First-principles data

Within PET-MAD-S 1.6 (machine-learned potential), Ga6La (#221) (remark: doubtful: the cell is unstable against strain in DFT) is found to have an elastic stiffness coefficient c11 of 90.89 GPa, an elastic stiffness coefficient c12 of 20.38 GPa and an elastic stiffness coefficient c44 of -19.59 GPa.

GaB2N2Sb (#156) was studied in PET-OMAD-S (machine-learned potential), where its elastic stiffness coefficient c11 equals -452.7 GPa, its elastic stiffness coefficient c12 equals 782.1 GPa, its elastic stiffness coefficient c13 equals 73.47 GPa, its elastic stiffness coefficient c33 equals 333.0 GPa and its elastic stiffness coefficient c44 equals -8.49 GPa.

Within PET-OMat-S (machine-learned potential), Ni4N (tetranickel nitride) (#215) is found to have an elastic stiffness coefficient c11 of 177.4 GPa, an elastic stiffness coefficient c12 of 177.6 GPa and an elastic stiffness coefficient c44 of -2.08 GPa.

Within PBEsol, WS3 (P4/nmm) is found to have an elastic stiffness coefficient c11 of 95.38 GPa, an elastic stiffness coefficient c12 of 53.99 GPa, an elastic stiffness coefficient c13 of 6.46 GPa, an elastic stiffness coefficient c33 of 9.75 GPa and an elastic stiffness coefficient c44 of -0.63 GPa.

Within PET-OMat-S (machine-learned potential), InCoFeMn (#216) is found to have an elastic stiffness coefficient c11 of 79.66 GPa, an elastic stiffness coefficient c12 of 81.80 GPa and an elastic stiffness coefficient c44 of 66.89 GPa.

Within PET-OMat-S (machine-learned potential), Co (cobalt metal) (#229) (remark: doubtful: the cell is unstable against strain in DFT) is found to have an elastic stiffness coefficient c11 of 131.0 GPa, an elastic stiffness coefficient c12 of 192.3 GPa and an elastic stiffness coefficient c44 of 138.3 GPa.

Within SevenNet-0 (machine-learned potential), V4RuCo (#123) is found to have an elastic stiffness coefficient c11 of 162.1 GPa, an elastic stiffness coefficient c12 of 174.2 GPa, an elastic stiffness coefficient c13 of 133.8 GPa, an elastic stiffness coefficient c33 of 186.2 GPa and an elastic stiffness coefficient c44 of -14.73 GPa.

Within PET-MAD-S 1.6 (machine-learned potential), Au4PF (#215) (remark: doubtful: the cell is unstable against strain in DFT) is found to have an elastic stiffness coefficient c11 of 61.62 GPa, an elastic stiffness coefficient c12 of 66.77 GPa and an elastic stiffness coefficient c44 of -10.44 GPa.

Within SevenNet-0 (machine-learned potential), CeOS (#216) (remark: doubtful: the cell is unstable against strain in DFT) is found to have an elastic stiffness coefficient c11 of 182.5 GPa, an elastic stiffness coefficient c12 of 78.35 GPa and an elastic stiffness coefficient c44 of -435.9 GPa.

RbScNiN2 (P-4m2) was studied in MACE-MPA-0 (machine-learned potential), where its elastic stiffness coefficient c11 equals 50.20 GPa, its elastic stiffness coefficient c12 equals 88.07 GPa, its elastic stiffness coefficient c13 equals 23.77 GPa, its elastic stiffness coefficient c33 equals 81.98 GPa and its elastic stiffness coefficient c44 equals 5.68 GPa.

Within PET-OMat-S (machine-learned potential), Al3P3As8 (#174) is found to have an elastic stiffness coefficient c11 of 18.02 GPa, an elastic stiffness coefficient c12 of 31.78 GPa, an elastic stiffness coefficient c13 of 21.50 GPa, an elastic stiffness coefficient c33 of 54.79 GPa and an elastic stiffness coefficient c44 of -9.79 GPa.

Within PBE, ZnInH3 (#221) (remark: doubtful: the cell is unstable against strain in DFT) is found to have an elastic stiffness coefficient c11 of 26.59 GPa, an elastic stiffness coefficient c12 of 67.92 GPa and an elastic stiffness coefficient c44 of 32.31 GPa.

Within PET-OMAD-S (machine-learned potential), Heusler Pd2LiGe (#225) is found to have an elastic stiffness coefficient c11 of 131.3 GPa, an elastic stiffness coefficient c12 of 135.1 GPa and an elastic stiffness coefficient c44 of 71.01 GPa.

Li4OS (P-43m) was studied in MACE-MPA-0 (machine-learned potential) (remark: doubtful: the cell is unstable against strain in DFT), where its elastic stiffness coefficient c11 equals 39.85 GPa, its elastic stiffness coefficient c12 equals 40.40 GPa and its elastic stiffness coefficient c44 equals -10.29 GPa.

Ga2NiTa (#139) was studied in SevenNet-l3i5 (machine-learned potential), where its elastic stiffness coefficient c11 equals 147.2 GPa, its elastic stiffness coefficient c12 equals 193.2 GPa, its elastic stiffness coefficient c13 equals 118.0 GPa, its elastic stiffness coefficient c33 equals 177.4 GPa and its elastic stiffness coefficient c44 equals 13.59 GPa.

Within PET-MAD-S 1.6 (machine-learned potential), ordered Zn0.75Cd0.25F2 (#221) (remark: doubtful: the cell is unstable against strain in DFT) is found to have an elastic stiffness coefficient c11 of 232.4 GPa, an elastic stiffness coefficient c12 of 68.61 GPa and an elastic stiffness coefficient c44 of -40.48 GPa.

Mg2SbCl (P3m1) was studied in PET-OMat-S (machine-learned potential), where its elastic stiffness coefficient c11 equals 6.18 GPa, its elastic stiffness coefficient c12 equals 80.30 GPa, its elastic stiffness coefficient c13 equals 16.83 GPa, its elastic stiffness coefficient c33 equals 58.52 GPa and its elastic stiffness coefficient c44 equals -21.59 GPa.

Cs2NaF3 (P-3m1) was studied in PET-MAD-S 1.6 (machine-learned potential), where its elastic stiffness coefficient c11 equals 31.11 GPa, its elastic stiffness coefficient c12 equals 30.56 GPa, its elastic stiffness coefficient c13 equals 21.80 GPa, its elastic stiffness coefficient c33 equals 47.38 GPa and its elastic stiffness coefficient c44 equals 17.44 GPa.

SnTh (#221) was studied in PET-OMat-S (machine-learned potential) (remark: doubtful: the cell is unstable against strain in DFT), where its elastic stiffness coefficient c11 equals -53.42 GPa, its elastic stiffness coefficient c12 equals 138.7 GPa and its elastic stiffness coefficient c44 equals -17.46 GPa.

Within SevenNet-0 (machine-learned potential), Sn2CdCaLi4 (#166) is found to have an elastic stiffness coefficient c11 of 49.45 GPa, an elastic stiffness coefficient c12 of 16.44 GPa, an elastic stiffness coefficient c13 of 17.12 GPa, an elastic stiffness coefficient c33 of 52.57 GPa and an elastic stiffness coefficient c44 of -6.11 GPa.

Within PBE, Sn2ZnSeTe2 (P3m1) (remark: doubtful: the cell is unstable against strain in DFT) is found to have an elastic stiffness coefficient c11 of 2.00 GPa, an elastic stiffness coefficient c12 of 74.70 GPa, an elastic stiffness coefficient c13 of 7.19 GPa, an elastic stiffness coefficient c33 of 14.03 GPa and an elastic stiffness coefficient c44 of -71.18 GPa.

NaBr (sodium bromide) (#221) was studied in revPBE, where its elastic stiffness coefficient c11 equals 57.36 GPa, its elastic stiffness coefficient c12 equals 0.00 GPa and its elastic stiffness coefficient c44 equals -2.05 GPa.

ordered Cs0.5Li0.5I (#164) was studied in PBE, where its elastic stiffness coefficient c11 equals 17.83 GPa, its elastic stiffness coefficient c12 equals 7.44 GPa, its elastic stiffness coefficient c13 equals 7.84 GPa, its elastic stiffness coefficient c33 equals 32.80 GPa and its elastic stiffness coefficient c44 equals 7.16 GPa.

Within MACE-MPA-0 (machine-learned potential), Al2CuCo (#99) is found to have an elastic stiffness coefficient c11 of 109.5 GPa, an elastic stiffness coefficient c12 of 138.2 GPa, an elastic stiffness coefficient c13 of 97.15 GPa, an elastic stiffness coefficient c33 of 251.7 GPa and an elastic stiffness coefficient c44 of 87.27 GPa.